Formula  Symmetry  System  Functional  Remark  Result
gas-phase reaction Rh(EtCp)(cod) → RhH(cod) + cyclo[C(CHCH3)CHCHCHCH]  -  cod: 1,5-cyclooctadiene  r2SCAN+rVV10//PBE0-D3(BJ)  not checked against measurements  ΔrH(298 K) 316.5 kJ/mol
short-circuited Hf(0001)/Pca2_1-Hf₀.₅Zr₀.₅O₂(001)/Hf(0001) heterostructure  -  8 cation planes thick, ordered alloy, hcp Hf strained to fit the film, abrupt single-domain model, polarization counted from cubic fluorite, at the interface that the polarization points toward  r2SCAN+rVV10  not checked against measurements; the electrode is strained by up to 5.1%  height of the first electrode layer above the film's outermost cations 2.66 Å; buckling of the first electrode layer 0.65 Å; Bader charge summed over the near half of the electrode, per interface area 2.34 e/nm²; mean QTAIM charge of the outermost O atoms in the film -1.37 e; maximum height of the film's O atoms above its outermost cation plane 1.31 Å
monocation [VCl₂(OH)(H₂O)₃]⁺ in water solution  -  oct., spin mult. 2  ωB97M-V/SMD//B3LYP-D4 with 12 explicit outer waters  -  net intrinsic atomic orbital charge of the outer-sphere water molecules 0.61 e
beta-Si₃N₄  -  Si self-interstitial, defect charge -3, point group C3h  RPBE at r2SCAN's lattice  -  average distance between the defect Si atom and 3 neighboring Si atoms 2.351 Å
interstitially incorporated Ge in amorphous SiO₂  -  q = 0, average of the lowest-energy sites of the cells  DFT (r2SCAN)  a learned potential made the glass  Bader charge of Ge 0.88 e; total spin moment of the cell 0 μ_B
monoclinic HfO₂  P2₁/c  substitutional Sr on the Hf site, spin state with total moment 1 μB for defect charge +1 and 0 μB for defect charge 0, metastable form of the defect at charge 0  hybrid DFT (HSE06)  such values missed their lab check  accepting-mode phonon energy ħΩ for charge state +1, along the +1/0 configuration coordinate 30 meV; structural relaxation energy of the q = 0 state from the atomic positions of the q = +1 state 1.52 eV; Huang–Rhys factor S for relaxation in charge state 0 from the geometry of charge state +1 41; accepting-mode phonon energy ħΩ for charge state 0, along the +1/0 configuration coordinate 33 meV; emission bandwidth at 0 K for electron capture by a center of charge +1 0.63 eV
gas-phase reaction Ir(MeCp)(CO)2 + H2 → IrH(CO)2 + MeCpH  -  -  CCSD(T)//PBE0-D3(BJ)  not checked against measurements; the saddle lies below the separated products; oxidative addition wasn't searched  single-step enthalpy of the transition state relative to separated reactants at 298 K 160.6 kJ/mol
a regular As-As bond near the interface of Al2O3 on As-terminated GaAs(001)  -  1.0 Å into the GaAs from interface 1, the upper As-terminated (001) face of GaAs against Al2O3, total charge 0, reaction: As-As + H2 → As-H + H-As  r2SCAN + transition-state theory with a kT/h prefactor  one path at one site in one model; not checked against measurements  log₁₀ of the forward reaction rate (s⁻¹) including zero-point energy at 125 °C -4.1; log₁₀ of the forward reaction rate (s⁻¹) including zero-point energy at 400 °C 3.1; log10(k_rev/s⁻¹) with zero-point energy correction at 125 °C 1.4; log10(k_rev/s⁻¹) with zero-point energy correction at 400 °C 6.3
p(2×2)-O/Ir(111) (0.25 ML, fcc hollow)  -  C atom (bonded to H, 2 C and Hf; one of 5 alike) of intact adsorbed HfCp(NMe2)3, adsorbed at a surface density of 0.98 × 10¹⁴ per cm²  r2SCAN ΔSCF on r2SCAN+rVV10 geometries  not checked against measurements  core-level C 1s binding-energy shift (relative to C bonded to H, 2 C and Hf in gaseous HfCp(NMe2)3, after adding the adsorbate-free surface's work function) 0.28 eV; initial-state part of the C 1s shift (relative to C bonded to H, 2 C and Hf in gaseous HfCp(NMe2)3, after adding the adsorbate-free surface's work function) 1.74 eV; final-state (screening) part of the C 1s shift (relative to C bonded to H, 2 C and Hf in gaseous HfCp(NMe2)3, after adding the adsorbate-free surface's work function) -1.46 eV
a shorted capacitor of polar (Pca21) Hf0.5Zr0.5O2 (001) between Mo(110) electrodes  -  8 cation planes thick, ordered alloy, bcc Mo strained to fit the film, abrupt single-domain model, polarization counted from cubic fluorite, with 1/2 N added for each outermost cation at its top interface, polarized toward the top interface  HSE06 band edges on the r2SCAN+rVV10 line-up  this method missed its lab check  n-type Schottky barrier with polarisation pointing away from the interface 2.08 eV; Schottky barrier for electrons ΦBn (P toward the contact) 2.01 eV; hole barrier Φh at the interface with negative bound polarization charge 3.70 eV; Φp (P pointing toward the interface) 3.77 eV
bare TiN(100)  -  Cl atom (bonded to Al, and to Ti of the surface) of intact adsorbed AlMe2Cl, coverage 0.86 per nm²  PBEsol ΔSCF on r2SCAN+rVV10 geometries  its lab check passed, but had no case like this; the hole is probably overscreened in this small cell  Cl 2p3/2 binding energy (referenced to the Fermi level, calibrated to one measured line) 199.88 eV
zircon-type ZrSiO₄  -  substitutional N on the O site, charge 0, spin 1/2, about Cs symmetry, nucleus: Zr with 7 O at 2.13 to 2.33 Å and 1 N at 2.28 Å, 2.28 Å from the atom with the most spin  PBEsol on HSE06 geometries  the isotropic part lacks core polarization  ⁹¹Zr dipolar hyperfine term T (A∥ = a_iso + 2T) 0.42 MHz
monoclinic (P21/c) Hf0.5Zr0.5O2 with Ge on 25% of the cation sites  -  stress-free, one quasi-random Hf12Zr12Ge8O64 cell  HSE06 on r2SCAN+rVV10 geometries  not checked against measurements; the monoclinic phase is strongly distorted  calculated energy gap (counting any defect levels) 5.04 eV
Ru  Fm-3m  Os on Ru's site at the intrinsic stacking fault on (111), relative to its site in the bulk  RPBE on rescaled r2SCAN geometries (VASP)  not checked against measurements  site energy ΔE in a hexagonal (ABA) stacking environment, 1.1 Å from the central plane of the planar defect -0.007 eV; segregation energy in a cubic-stacked layer 3.2 Å from the fault centre 0.012 eV
W  Im3̄m  under uniaxial tension along [111], all other stress components relaxed  RPBE  the same calculation in r2SCAN missed its lab check  ideal strength in tension (first peak of the true stress vs. strain curve) 38.2 GPa
gas-phase reaction CoCp(CO)2 → Co(CO)2 + Cp  -  -  r2SCAN-D4//PBE0-D3(BJ)  not checked against measurements  reaction enthalpy for bond cleavage at 298 K 367.7 kJ/mol